Computed values

According to DFT (r2SCAN), La$_{2}$MgNi$_{2}$ in P4/mbm has a net moment of 0.00 μB/atom. According to hybrid DFT (HSE06), Ba$_{2}$TiOF$_{6}$ in Cc has a net moment of 0.00 μB/atom. At the DFT (LDA) level, Os4Be2Si3 in Cmmm shows a net moment of 0.00 μB/atom. At the DFT (PBE) level, Gd$_{4}$O$_{3}$N$_{2}$ in Cm shows a net moment of 0.00 μB/atom. According to r2SCAN+rVV10, K$_{2}$ZnBi$_{2}$ in Ibam has a net moment of 0.00 μB/atom. According to DFT (r2SCAN), Be$_{4}$MnSe$_{5}$ in I$\bar{4}$ has a net moment of 0.00 μB/atom. According to r2SCAN+rVV10, Mn4Rh5Sb in C2/m has a net moment of 1.81 μB/atom. At the r2SCAN+rVV10 level, Ag$_{2}$FeIO$_{6}$ in R$\bar{3}$ shows a net moment of 0.00 μB/atom. According to DFT (PBE), CsNiBr$_{3}$ in P6$_{3}$/mmc has a net moment of 0.00 μB/atom. According to r2SCAN+U, Mo$_{7}$O(P$_{2}$O$_{7}$)$_{6}$ in Amm2 has a net moment of 0.26 μB/atom. According to DFT (r2SCAN), Ca$_{2}$SiO$_{4}$ in P6$_{3}$mc has a net moment of 0.00 μB/atom. At the DFT (r2SCAN) level, Ba6Tm2S9 in P-31c (remark: 4f moments left out) shows a net moment of 0.00 μB/atom. At the hybrid DFT (HSE06) level, Cs2TlF3 in P-3m1 shows a net moment of 0.00 μB/atom. According to DFT (PBE), MnBO$_{3}$ in R$\bar{3}$ has a net moment of 0.20 μB/atom. At the DFT (r2SCAN) level, NbTc$_{3}$ in P6$_{3}$/mmc shows a net moment of 0.00 μB/atom. According to hybrid DFT (HSE06), Lu$_{3}$Zn$_{3}$Ge$_{2}$TaO$_{14}$ in P321 has a net moment of 0.00 μB/atom. According to DFT (r2SCAN), BaNb$_{7}$O$_{9}$ in P4/mmm has a net moment of 0.00 μB/atom. According to r2SCAN+U, LiMn$_{2}$F$_{6}$ in Pc has a net moment of 0.00 μB/atom. At the r2SCAN+U level, K$_{2}$FeCl$_{5}$ in P4/mmm shows a net moment of 0.00 μB/atom. According to r2SCAN+U+rVV10, AgNiCl4 in P2/m has a net moment of 0.00 μB/atom. According to r2SCAN+rVV10, RbScSnO$_{4}$ in Pmn2$_{1}$ has a net moment of 0.00 μB/atom. At the DFT (r2SCAN) level, K$_{4}$LaPtSi$_{3}$ in Pmmn shows a net moment of 0.00 μB/atom. According to DFT (r2SCAN), double perovskite La$_{2}$MgSnO$_{6}$ has a net moment of 0.00 μB/atom. At the DFT (r2SCAN) level, Li$_{2}$NiMn$_{2}$O$_{6}$ in C2/m (remark: the magnetic order is undecided) shows a net moment of 0.00 μB/atom.